DFT results

Calculations on the Li–H complex (Li_{Mg}–H_{i}) in periclase (magnesia) (charge -1, spin 1/2, about C3v symmetry, nucleus: Mg with 6 O at 1.98 to 2.12 Å, 3.62 Å from the atom with the most spin, mean of 3 alike) with PBEsol on HSE06 geometries (remark: this charge is never the stable one; the isotropic part lacks core polarization) yield an isotropic HFCC of magnesium-25 of -4.16 MHz and a ²⁵Mg axial hyperfine parameter b (A∥ = a + 2b) of -0.34 MHz.